monoclinic hafnium(IV) oxide, Nᵢ–Nᵢ pair, charge -1, spin 1/2, about Ci symmetry, nucleus: Hf with 7 O at 2.09 to 2.35 Å and 2 N at 2.12 to 2.82 Å, 2.12 Å from the atom with the most spin, mean of 2 alike
functional: DD-PBE0 on HSE06 geometries
remark: hardly checked against measurements for such a metal; the orbital term is left out, and may be large; the isotropic part lacks core polarization
isotropic ¹⁷⁷Hf hyperfine coupling a: 106 MHz
axial ¹⁷⁷Hf hyperfine coupling b (A∥ = a + 2b): 11.1 MHz